Compound	System	Method	Remark	Result
W (110), bare	MoCl5 adsorbed on a full inhibitor layer of HCOOH (bound by HCOOH → CHO2* + ½ H2; 7.4 per nm²), less one molecule per cell,, simulation cell cross-section 1.48 nm²	transition-state theory on rev-vdW-DF2//r2SCAN+rVV10	not checked against measurements; with estimated vibrations	Arrhenius parameter Ea of molecular desorption at 400 °C 1.68 eV; log10[k_des,mol (s⁻¹)] at 250 °C 2.5; log10[k_des,mol (s⁻¹)] at 400 °C 6.1; log10[k_des,mol (s⁻¹)] at 550 °C 8.4
bare Ru(0001)	tris(dimethylamino)silane adsorbed on a full inhibitor layer of (dimethylamino)trimethylsilane (bound by SiMe3(NMe2) → SiC5H14N* + ½ H2; 1.9 per nm²), less one molecule per cell,, 1.57 nm² cell	transition-state theory on r2SCAN+rVV10	not checked against measurements; with estimated vibrations	Arrhenius parameter Ea of molecular desorption at 250 °C 1.57 eV; log10(A_des / s⁻¹) for molecular desorption at 250 °C 21.0; log10[k_des,mol (s⁻¹)] at 150 °C 2.3; log10[k_des,mol (s⁻¹)] at 250 °C 5.9; log10[k_des,mol (s⁻¹)] at 350 °C 8.3
Mo (110), bare	HfCl4 adsorbed on a full inhibitor layer of aniline (bound by aniline → C6H6N* + ½ H2; 2.6 per nm²), less one molecule per cell,, simulation cell cross-section 1.54 nm²	transition-state theory on optB88-vdW//r2SCAN+rVV10	not checked against measurements; with estimated vibrations	Arrhenius parameter Ea of molecular desorption at 250 °C 2.46 eV; log10[k_des,mol (s⁻¹)] at 150 °C -12.2; log10[k_des,mol (s⁻¹)] at 250 °C -6.6; log10[k_des,mol (s⁻¹)] at 350 °C -2.8
amorphous Si3N4 with 4.3 NH2 and 4.3 NH per nm²	tris(acetylacetonato)ruthenium adsorbed, 2.33 nm² cell	transition-state theory on rev-vdW-DF2//r2SCAN+rVV10	not checked against measurements; one patch of a glass that a learned potential made; the slab has a lower form	Arrhenius parameter Ea of molecular desorption at 250 °C 0.88 eV; log10[k_des,mol (s⁻¹)] at 150 °C 9.8; log10[k_des,mol (s⁻¹)] at 250 °C 11.8
OH-terminated amorphous Al₂O₃ (7.2 OH nm⁻²)	Mo(C6H6)2 adsorbed on a full inhibitor layer of aniline (bound by aniline + OH* → C6H6N* + H2O; 4.5 per nm²), simulation cell cross-section 1.11 nm²	transition-state theory on HSE06-D3(BJ)//r2SCAN+rVV10	not checked against measurements; a structure isn't fully relaxed; one patch of a glass that a learned potential made; the slab has a lower form; with estimated vibrations	Arrhenius parameter Ea of molecular desorption at 250 °C 0.51 eV; log10[k_des,mol (s⁻¹)] at 150 °C 10.3; log10[k_des,mol (s⁻¹)] at 250 °C 11.5; log10[k_des,mol (s⁻¹)] at 350 °C 12.3
bare TiN(100) slab	MoCl5 adsorbed on a full inhibitor layer of butanethiol (bound by BuSH → C4H9S* + ½ H2; 5.6 per nm²), less one molecule per cell,, simulation cell cross-section 1.78 nm²	transition-state theory on rev-vdW-DF2//r2SCAN+rVV10	not checked against measurements; the adsorbed precursor is ionized, so this holds only at about one per cell; the reference layer relaxed to a lower form; with estimated vibrations	Arrhenius parameter Ea of molecular desorption at 400 °C 0.76 eV; log10[k_des,mol (s⁻¹)] at 250 °C 9.5; log10[k_des,mol (s⁻¹)] at 400 °C 11.1; log10[k_des,mol (s⁻¹)] at 550 °C 12.2
OH-terminated amorphous HfO₂ (6.7 OH nm⁻²)	butanethiol adsorbed, simulation cell cross-section 1.19 nm²	transition-state theory on r2SCAN+rVV10	not checked against measurements; one patch of a glass that a learned potential made	Arrhenius parameter Ea of molecular desorption at 250 °C 0.99 eV; log10(A_des / s⁻¹) for molecular desorption at 250 °C 17.9; log10[k_des,mol (s⁻¹)] at 150 °C 6.0; log10[k_des,mol (s⁻¹)] at 250 °C 8.3; log10[k_des,mol (s⁻¹)] at 350 °C 9.8; log10[k_des,mol (s⁻¹)] at 450 °C 10.9
OH-terminated amorphous SiO₂ (4.1 OH nm⁻²)	bis(cyclopentadienyl)dimethylhafnium adsorbed, simulation cell cross-section 1.45 nm²	transition-state theory on rev-vdW-DF2//r2SCAN+rVV10	not checked against measurements; one patch of a glass that a learned potential made; the slab has a lower form	Arrhenius parameter Ea of molecular desorption at 250 °C 0.96 eV; log10[k_des,mol (s⁻¹)] at 150 °C 6.6; log10[k_des,mol (s⁻¹)] at 250 °C 8.9; log10[k_des,mol (s⁻¹)] at 350 °C 10.3; log10[k_des,mol (s⁻¹)] at 450 °C 11.4
OH-terminated amorphous TiO₂ (4.1 OH nm⁻²)	MoO2Cl2 adsorbed on a full inhibitor layer of (dimethylamino)trimethylsilane (bound by SiMe3(NMe2) + H* → SiC3H9* + C2H7N; 3.4 per nm²), less one molecule per cell,, simulation cell cross-section 1.46 nm²	transition-state theory on ωB97M-V//r2SCAN+rVV10	not checked against measurements; one patch of a glass that a learned potential made; with estimated vibrations	Arrhenius parameter Ea of molecular desorption at 400 °C 0.90 eV; log10[k_des,mol (s⁻¹)] at 250 °C 10.0; log10[k_des,mol (s⁻¹)] at 400 °C 11.9; log10[k_des,mol (s⁻¹)] at 550 °C 13.1